DFT results

DFT-PBE predicts that NbSiC2 [P63mc] has a density of states within about 0.2 eV of the Fermi level of 0.409 states/eV per atom.
r2SCAN+rVV10 predicts that Ge2PdPt3Si2 [Pm, #6] (+0.75% biaxial strain in the (010) plane) has a density of states within about 0.2 eV of the Fermi level of 0.252 states/eV per atom.
DFT-PBE gives HfTiMo2CN3 [P3m1] a density of states within about 0.2 eV of the Fermi level of 0.698 states/eV per atom.
DFT (LDA) predicts that Ge2Si2TaZr [C2, #5] has a density of states within about 0.2 eV of the Fermi level of 0.259 states/eV per atom.